Simulation summary

HSE06 predicts that triclinic C24H36N2O4S2 (P-1) has a theoretical energy gap of 4.76 eV. HSE06 predicts that rhombohedral V2Eu2BaO8 (R-3m) has a theoretical energy gap of 1.83 eV. HSE06 predicts that monoclinic Fe3TlTe3 (P21/m) has a theoretical energy gap of 0.00 eV. HSE06 predicts that cubic GaCr3 (Fm-3m) has a theoretical energy gap of 0.00 eV. r2SCAN+rVV10 gives KCrSnTe3 (P21/m) a theoretical energy gap of 0.56 eV. HSE06 predicts that monoclinic Cu3LiK2F12 (C2) has a theoretical energy gap of 3.02 eV. HSE06 predicts that UO2F2 (R-3m) has a theoretical energy gap of 5.00 eV. r2SCAN gives hexagonal Os3Th7 (P63mc) a theoretical energy gap of 0.00 eV. When it is measured, the band gap is 0 eV (D10_2, a metal, no gap). HSE06 predicts that monoclinic ZrPm2Cs2S6 (C2/m) (remark: 4f levels left out) has a theoretical energy gap of 2.82 eV. r2SCAN+rVV10 predicts that monoclinic Sn6AsSe3S2 (C2/m) has a theoretical energy gap of 0.00 eV. r2SCAN+rVV10 predicts that cubic Cs2NaCmBr6 (Fm-3m) has a theoretical energy gap of 3.67 eV. r2SCAN gives cubic ZnCuZrMg (F-43m) a theoretical energy gap of 0.00 eV. HSE06 predicts that tetragonal SnMgSc2C (P4/mmm) has a theoretical energy gap of 0.00 eV. HSE06 predicts that rhombohedral CeTlSe2 (R-3m) has a theoretical energy gap of 2.11 eV. HSE06 gives KCdPO4 (Cmcm) a theoretical energy gap of 4.37 eV. HSE06 gives orthorhombic VCaKO4 (Cmcm) a theoretical energy gap of 5.29 eV. HSE06 gives orthorhombic potassium barium orthophosphate (Pnma) a theoretical energy gap of 6.91 eV. HSE06 predicts that rhombohedral ordered MgSe0.75S0.25 (R3m) has a theoretical energy gap of 3.69 eV. HSE06 predicts that orthorhombic ZnRbSbTe3 (Cmcm) has a theoretical energy gap of 0.14 eV. r2SCAN+U gives MgMnGeO4 (Imma) a theoretical energy gap of 0.79 eV. r2SCAN predicts that orthorhombic Ir2Rh2Co (Immm) has a theoretical energy gap of 0.00 eV. HSE06 gives KMnGeF5 (C2/c) a theoretical energy gap of 4.84 eV. HSE06 predicts that monoclinic V2RbBr6 (C2/m) has a theoretical energy gap of 1.14 eV. HSE06 predicts that monoclinic AgNaCsAs (P21/m) has a theoretical energy gap of 1.38 eV.